Simulation summary

gaseous F3NO, name: trifluoramine oxide / G0W0@ωB97X-D3(BJ)//ωB97X-D3(BJ) (remark: not checked against measurements) / binding energy of occupied level 4, counted from the highest, with levels of like energy grouped: 20.5 eV / binding energy of occupied level 5, counted from the highest, with levels of like energy grouped: 22.4 eV / binding energy of occupied level 6, counted from the highest, with levels of like energy grouped: 26.0 eV / binding energy of occupied level 7, counted from the highest, with levels of like energy grouped: 37.7 eV / binding energy of occupied level 8, counted from the highest, with levels of like energy grouped: 39.1 eV